Simulation summary

compound, space group, theory, result, experiment
Ge₃Se₃Sn₂Te₂, R3̄m, r2SCAN meta-GGA, unit-cell edge length a 4.187 Å; lattice constant c 51.26 Å; mass per unit volume 6.064 g cm⁻³; average nearest-neighbor distance 2.937 Å, -
SiPb, I-4m2, r2SCAN meta-GGA, average DOS within approximately ±0.2 eV of the Fermi level 0.445 states/eV per atom; avg. Fermi velocity v_F 12.20 10⁵ m/s, -
InPd₂Zn, P6₃/mmc, DFT (PBEsol), mass per unit volume 9.586 g cm⁻³; average nearest-neighbor distance 2.589 Å; unit-cell edge length a 4.490 Å; lattice constant c 7.799 Å; shortest interatomic distance involving Pd 2.564 Å, -
perovskite potassium tantalate, -, DFT-LDA, B_0 221 GPa, "bulk modulus = 235 GPa (cubic perovskite, adiabatic)"